Calculated properties

crystal	space group	method	mean ρ0 × λ over crystal directions [10⁻¹⁶ Ω m²]	ab-plane ρ × λ [10⁻¹⁶ Ω m²]	bulk resistivity × MFP, c direction [10⁻¹⁶ Ω m²]	Poisson's ratio (Hill)	speed of sound (longitudinal, polycrystalline) [km/s]	polycrystalline shear wave velocity [km/s]
Zr2NbAg	P4/mmm, tetragonal	GGA-PBEsol	9.221	8.389	11.50	0.366	4.537	2.088